Simulation summary

amorphous Zr61W39 by r²SCAN (remark: a learned potential made the glass; some cells are partly ordered; this method failed its lab check) -> κ_e + κ_ph at 300 K 5.55 W/m-K, thermal conductivity due to electrons at 300 K 5.01 W/m-K, κ_ph at 300 K 0.54 W/m-K